| formula | space group | method | atomic volume [Å³/atom] |
|---|---|---|---|
| Mn$_{2}$NiPtSb$_{2}$ | R3m | r²SCAN | 18.5 |
| beta-DyAl$_{3}$ | - | r²SCAN | 19.1 |
| Ca16SnGe15O48 | P-1 | r2SCANh | 10.4 |
| InMo$_{3}$Se$_{3}$ | P6$_{3}$/m | r²SCAN | 22.8 |